Calculated properties

With DFT (r2SCAN), we obtain for B_{S} in a sheet of CoTeS (sublattice concentration 1/12) (remark: doubtful) a work function of 4.6 eV.

Calculations on the (110) Ba3Zn2Ge4 surface (C2/m, no. 12) (8.2 Å slab) with DFT (PBEsol) yield a work function of 3.0 eV.

Calculations on the (001) AgS2 surface (Pa-3, no. 205) (9.2 Å slab) with DFT (LDA) yield a work function of 5.3 eV.

With MS-PBEl, we obtain for the (010) MoSi3C4 surface (Cm, no. 8) (6.1 Å slab) a work function of 4.3 eV.